Relaxed structures from a DFT study of interstitial Ta in SiC (P63mc); 4H polytype

They can include metastable forms, forms that only their symmetry keeps from distorting, and reference structures, such as a clean host or a free molecule. Many lattices were held, and may come from another functional. Learned potentials proposed many of the starting structures, and made any amorphous part.

A supercell with the defect (80 C, 80 Si and 1 Ta atoms, charge +2, net moment 1 μB), relaxed in HSE06:
161
Lattice="-6.1558 10.6622 0 7.6948 -2.6655 -10.0772 -12.3116 -5.3311 0" pbc="T T T"
Si -3.076 -5.333 -10.074
Si -4.619 -2.667 -10.071
Si -1.541 -2.671 -10.068
Si -6.154 0.002 -10.074
Si -3.079 0.001 -10.067
Si 0 -0.006 -10.071
Si -1.536 2.666 -10.074
C -9.228 -0.037 -8.252
C -10.801 2.686 -8.253
C -7.564 2.74 -8.278
C -6.159 -5.333 -8.188
C -3.076 -5.337 -8.183
C -7.698 -2.669 -8.188
C -4.62 -2.667 -8.184
C -1.547 -2.672 -8.183
C 1.524 -2.661 -8.19
C 4.524 -2.615 -8.241
C -6.157 0.005 -8.183
C -3.078 0 -8.182
C -0.008 -0.018 -8.185
C 3.072 -0.005 -8.194
C 1.537 2.559 -8.235
C -4.595 2.673 -8.187
C -1.53 2.667 -8.183
C -6.14 5.344 -8.188
C -3.072 5.335 -8.189
C 0.007 5.334 -8.187
Si -9.08 1.865 -8.076
Si 1.522 4.242 -7.671
Si -0.185 7.193 -7.669
Si -4.617 -6.201 -7.556
Si -6.155 -3.554 -7.556
Si -3.082 -3.553 -7.554
Si -0.006 -3.548 -7.557
Si -7.677 -0.899 -7.557
Si -4.614 -0.892 -7.554
Si -1.547 -0.9 -7.555
Si 1.533 -0.893 -7.556
Si 4.6 -0.859 -7.557
Si -0.024 1.737 -7.554
Si 3.096 1.746 -7.557
Si -6.113 1.777 -7.556
Si -3.071 1.774 -7.555
Si -4.612 4.446 -7.554
Si -7.674 4.478 -7.556
Si -3.124 7.105 -7.557
Si -1.553 4.434 -7.546
Ta -10.596 0.989 -6.643
C -7.7 -6.217 -5.666
C -9.234 -3.56 -5.666
C -6.157 -3.555 -5.663
C -3.081 -3.554 -5.662
C -7.679 -0.903 -5.664
C -4.617 -0.892 -5.662
C -1.543 -0.892 -5.663
C 1.536 -0.891 -5.664
C -6.159 1.781 -5.663
C -3.081 1.771 -5.663
C -0.002 1.771 -5.664
C -7.696 4.436 -5.663
C -4.622 4.443 -5.663
C -1.564 4.428 -5.659
C -10.777 4.464 -5.662
C -6.161 7.106 -5.664
C -3.084 7.108 -5.666
C -10.801 -0.934 -5.614
C -12.367 1.779 -5.615
C -9.205 1.797 -5.406
Si -6.165 -5.32 -5.038
Si -7.689 -2.68 -5.038
Si -4.617 -2.666 -5.038
Si -1.542 -2.666 -5.044
Si -6.141 0.003 -5.037
Si -3.079 -0.005 -5.043
Si -0.005 -0.008 -5.044
Si 3.072 -0.004 -5.041
Si 1.54 2.633 -5.024
Si -7.656 2.688 -4.973
Si -4.611 2.669 -5.039
Si -1.546 2.651 -5.038
Si -9.224 5.342 -5.035
Si -6.154 5.333 -5.04
Si -3.094 5.333 -5.037
Si -0.082 5.286 -4.955
Si -4.625 7.997 -5.044
Si -1.567 8.014 -5.024
Si -9.136 -0.065 -4.904
Si -10.778 2.782 -4.903
C -9.229 -5.329 -3.153
C -7.693 -2.661 -3.154
C -4.618 -2.667 -3.151
C -6.159 0.002 -3.152
C -3.082 -0.002 -3.155
C -0.002 -0.001 -3.157
C -4.612 2.668 -3.154
C -1.537 2.667 -3.153
C -12.306 5.329 -3.154
C -6.156 5.328 -3.151
C -3.075 5.331 -3.152
C -7.698 7.994 -3.156
C -4.617 7.995 -3.156
C -10.772 -2.668 -3.143
C -12.316 -0.003 -3.107
C -9.227 -0.024 -3.071
C -13.852 2.667 -3.143
C -10.788 2.683 -3.07
C -7.678 2.674 -3.104
C -9.231 5.328 -3.147
Si -10.772 -4.445 -2.535
Si -7.678 -4.433 -2.542
Si -12.311 -1.791 -2.503
Si -9.229 -1.805 -2.484
Si -6.151 -1.775 -2.521
Si -3.079 -1.778 -2.531
Si -13.862 0.895 -2.503
Si -10.775 0.887 -2.487
Si -7.678 0.893 -2.488
Si -4.619 0.893 -2.533
Si -1.545 0.891 -2.541
Si -15.39 3.556 -2.535
Si -12.332 3.571 -2.484
Si -9.219 3.566 -2.485
Si -6.141 3.555 -2.51
Si -3.074 3.554 -2.523
Si -10.768 6.222 -2.52
Si -7.692 6.221 -2.527
Si -4.614 6.215 -2.539
Si -6.16 8.882 -2.546
C -13.808 6.243 -0.661
C -6.159 8.882 -0.65
C -10.763 -4.439 -0.643
C -12.308 -1.781 -0.613
C -9.23 -1.787 -0.602
C -6.149 -1.771 -0.625
C -13.852 0.892 -0.613
C -10.773 0.888 -0.605
C -7.695 0.886 -0.606
C -4.63 0.896 -0.643
C -1.55 0.896 -0.648
C -6.151 3.541 -0.627
C -15.38 3.56 -0.642
C -12.316 3.561 -0.601
C -9.229 3.557 -0.602
C -3.075 3.554 -0.625
C -10.761 6.221 -0.623
C -7.689 6.217 -0.625
C -4.613 6.206 -0.646
C -9.232 8.887 -0.629
Si -3.101 0.012 -0.059
Si -0.013 0.004 -0.077
Si -6.153 5.305 -0.052
Si -15.333 5.362 -0.101
Si -4.618 7.982 -0.076
Si -7.682 -2.658 0
Si -6.159 0.001 -0.001
Si -4.614 2.664 -0.008
Si -1.54 2.667 -0.006
Si -12.297 5.338 0.001
Si -3.076 5.327 -0.005
Si -10.772 7.996 -0.006
Si -7.693 7.997 -0.034

A supercell with the defect (80 C, 80 Si and 1 Ta atoms, charge +2, net moment 3 μB), relaxed in HSE06:
161
Lattice="-6.1558 10.6622 0 7.6948 -2.6655 -10.0772 -12.3116 -5.3311 0" pbc="T T T"
Si -3.076 -5.33 -10.075
Si -4.618 -2.667 -10.076
Si -6.152 0 -10.075
C 4.489 -2.598 -8.26
C 1.534 2.521 -8.258
C -7.561 2.743 -8.255
C -6.161 -5.331 -8.185
C -3.073 -5.33 -8.184
C -7.697 -2.67 -8.185
C -4.619 -2.666 -8.188
C -1.55 -2.671 -8.192
C 1.515 -2.658 -8.198
C -9.225 -0.006 -8.166
C -6.149 0.004 -8.185
C -3.077 -0.003 -8.19
C -0.013 -0.026 -8.195
C 3.067 -0.006 -8.2
C -10.773 2.675 -8.167
C -4.585 2.674 -8.194
C -1.531 2.66 -8.188
C -3.078 5.337 -8.189
C -0.011 5.324 -8.169
C -6.138 5.353 -8.196
Si -9.005 1.91 -7.676
Si 1.534 4.183 -7.677
Si -0.227 7.233 -7.682
Si -6.153 -3.552 -7.556
Si -3.082 -3.55 -7.556
Si -0.01 -3.542 -7.561
Si -4.61 -0.892 -7.557
Si -1.549 -0.903 -7.559
Si 1.528 -0.893 -7.558
Si 4.592 -0.851 -7.558
Si -0.03 1.723 -7.557
Si 3.099 1.737 -7.558
Si -6.092 1.778 -7.558
Si -3.067 1.769 -7.559
Si -4.614 4.448 -7.559
Si -7.663 4.497 -7.558
Si -3.14 7.107 -7.559
Si -4.616 -6.193 -7.545
Si -7.67 -0.901 -7.546
Si -1.564 4.427 -7.546
Ta -10.774 0.889 -6.627
C -7.706 -6.211 -5.665
C -9.231 -3.568 -5.666
C -6.155 -3.554 -5.664
C -3.079 -3.549 -5.663
C -7.666 -0.904 -5.661
C -4.611 -0.892 -5.664
C -1.543 -0.896 -5.664
C 1.534 -0.89 -5.662
C -6.133 1.782 -5.669
C -3.073 1.768 -5.666
C -0.007 1.755 -5.664
C -4.621 4.446 -5.666
C -1.57 4.424 -5.656
C -10.772 4.475 -5.658
C -7.682 4.46 -5.666
C -6.163 7.114 -5.664
C -3.101 7.112 -5.665
C -10.775 -1.009 -5.646
C -12.416 1.835 -5.649
C -9.128 1.838 -5.65
Si -6.166 -5.318 -5.037
Si -7.688 -2.68 -5.038
Si -4.615 -2.664 -5.039
Si -1.543 -2.664 -5.039
Si -9.146 -0.05 -4.965
Si -6.132 0.004 -5.04
Si -3.074 -0.005 -5.041
Si -0.008 -0.017 -5.037
Si 3.069 -0.005 -5.033
Si -1.544 2.643 -5.033
Si 1.537 2.599 -5.015
Si -7.634 2.701 -5.022
Si -4.598 2.671 -5.044
Si -10.771 2.768 -4.964
Si -9.219 5.35 -5.035
Si -6.148 5.346 -5.038
Si -3.099 5.337 -5.034
Si -0.09 5.278 -4.961
Si -4.634 8.002 -5.036
Si -1.597 8.027 -5.016
C -7.694 -2.665 -3.155
C -4.617 -2.667 -3.152
C -6.156 0.001 -3.158
C -4.609 2.668 -3.161
C -12.309 5.329 -3.153
C -9.234 -5.332 -3.142
C -10.774 -2.68 -3.136
C -12.317 -0.004 -3.121
C -9.232 -0.005 -3.125
C -3.079 -0.002 -3.15
C -0.002 -0.006 -3.145
C -13.862 2.669 -3.136
C -10.772 2.669 -3.123
C -7.685 2.669 -3.147
C -1.537 2.661 -3.147
C -9.229 5.331 -3.149
C -6.153 5.332 -3.148
C -3.079 5.333 -3.147
C -7.696 7.995 -3.148
C -4.621 7.998 -3.144
Si -10.775 -4.454 -2.512
Si -7.686 -4.438 -2.532
Si -12.312 -1.796 -2.505
Si -9.231 -1.796 -2.509
Si -6.152 -1.776 -2.526
Si -3.079 -1.78 -2.527
Si -13.865 0.895 -2.505
Si -10.773 0.887 -2.513
Si -7.68 0.894 -2.514
Si -4.62 0.894 -2.54
Si -1.539 0.884 -2.523
Si -15.398 3.557 -2.512
Si -12.324 3.564 -2.508
Si -9.217 3.563 -2.51
Si -6.144 3.551 -2.531
Si -3.075 3.553 -2.521
Si -10.769 6.221 -2.522
Si -7.693 6.222 -2.524
Si -4.616 6.222 -2.521
Si -6.16 8.882 -2.521
C -4.636 0.898 -0.654
C -10.769 -4.446 -0.615
C -12.311 -1.781 -0.615
C -9.233 -1.781 -0.621
C -6.15 -1.772 -0.63
C -13.852 0.89 -0.615
C -10.775 0.887 -0.625
C -7.701 0.884 -0.628
C -1.54 0.887 -0.62
C -6.156 3.533 -0.648
C -15.388 3.558 -0.614
C -12.31 3.556 -0.619
C -9.231 3.553 -0.621
C -3.077 3.553 -0.624
C -13.824 6.234 -0.646
C -10.763 6.221 -0.627
C -7.691 6.217 -0.622
C -4.616 6.218 -0.619
C -9.233 8.886 -0.624
C -6.156 8.884 -0.615
Si -3.112 0.015 -0.068
Si -6.157 5.294 -0.064
Si -15.354 5.351 -0.059
Si -7.686 -2.658 -0.009
Si -9.239 -0.004 -0.003
Si -6.164 0.001 -0.012
Si -0.001 -0.004 -0.014
Si -10.772 2.663 -0.001
Si -7.699 2.655 -0.008
Si -4.62 2.662 -0.016
Si -1.542 2.666 -0.001
Si -12.298 5.335 -0.008
Si -9.233 5.328 -0.004
Si -3.076 5.327 -0.001
Si -10.775 7.996 -0.008
Si -7.695 7.995 -0.018
Si -4.619 7.997 -0.012
